DFT results

Sc₂MnCuC (space group P4/mmm, #123) | PET-OMat-S (machine-learned potential) (remark: not the ground state; without LO-TO splitting) | highest-frequency Γ mode without LO–TO splitting: 760 1/cm
Cu₂HgSiS₃Se (space group Cm, #8) | DFT-r2SCAN (remark: without LO-TO splitting) | highest-frequency Γ mode without LO–TO splitting: 493 1/cm
Cs3RhCl6 (space group R-3) | PET-MAD-S 1.6 (machine-learned potential) (remark: without LO-TO splitting) | highest-frequency Γ mode without LO–TO splitting: 307 1/cm
Ba5Zn6 (space group P-6m2) | DFT-HSE06 (remark: without LO-TO splitting) | highest-frequency Γ mode without LO–TO splitting: 166 1/cm
SrMg₂Ag (space group Cmcm, #63) | PET-OMat-S (machine-learned potential) (remark: without LO-TO splitting) | highest-frequency Γ mode without LO–TO splitting: 211 1/cm
CdMg₃Zn₄Se₈ (space group P3m1, #156) | DFT-PBEsol (remark: without LO-TO splitting) | highest-frequency Γ mode without LO–TO splitting: 333 1/cm
Nb₂V₂B₃ (space group C2/m, #12) | MACE-MPA-0 (machine-learned potential) (remark: without LO-TO splitting) | highest-frequency Γ mode without LO–TO splitting: 628 1/cm
BaMg₂GaO₄F (space group I4/mcm, #140) | SevenNet-l3i5+D3(BJ) (machine-learned potential) (remark: without LO-TO splitting) | highest-frequency Γ mode without LO–TO splitting: 669 1/cm